Ce2N2BrCl (#99), face: (0 0 1) by r²SCAN => share of the equilibrium shape on its main form of face 83 %, flatness of the equilibrium shape 11.17, elongation of the equilibrium shape 1, share of the equilibrium shape on {001} 83 %
Tb3Al6C6H2 (R-3m), face: (1 1 6) by r²SCAN => share of the equilibrium shape on its main form of face 47 %, elongation of the equilibrium shape 1